Simulation summary

[optB88-vdW] GeSSe, sheet, on the lattice of SnSSe (remark: doubtful): CBM depth below vacuum = 6.18 eV
[PBE0@PBE] InI3, sheet: CBM depth below vacuum = 3.87 eV
[GGA-PBEsol] Bi3SbSe6, sheet, uniaxial strain of +2% in the sheet plane, transverse to the shortest primitive vector: CBM depth below vacuum = 5.21 eV
[HSE06@PBE] Sb2S3, sheet, +1.6% biaxial strain in its plane: CBM depth below vacuum = 4.35 eV
[revTPSS] Pt3SSe5, sheet (remark: doubtful): CBM depth below vacuum = 4.17 eV
[r²SCAN] Sn4SeS7, sheet (remark: doubtful): CBM depth below vacuum = 5.09 eV
[GGA-PBE] ordered Cd0.5Zn0.5Cl2, sheet, biaxially strained in plane by +3%: CBM depth below vacuum = 4.16 eV
[GGA-PBE] GeSe, sheet, biaxially strained in plane by -2%: CBM depth below vacuum = 3.41 eV
[HSE] BiSbSeTe2, sheet (remark: doubtful): CBM depth below vacuum = 4.24 eV
[GGA-PBEsol] GeSb2Te4, sheet (remark: doubtful): CBM depth below vacuum = 4.18 eV
[r2SCAN+rVV10] Pb3Ge5S3Se5, sheet, on the lattice of Sn3Ge5S3Se5 (remark: doubtful): CBM depth below vacuum = 4.29 eV
[PBE+SOC] HfSSe, sheet: CBM depth below vacuum = 5.13 eV
[MS2] WSeTe, sheet, +1% biaxial strain in its plane (remark: doubtful): CBM depth below vacuum = 3.40 eV
[GGA-PBEsol] InS, sheet, on the lattice of InSe: CBM depth below vacuum = 4.94 eV
[GGA-PBE] GeSb2Se2Te2, sheet (remark: doubtful): CBM depth below vacuum = 5.19 eV
[r²SCAN] MoS2, sheet: CBM depth below vacuum = 4.45 eV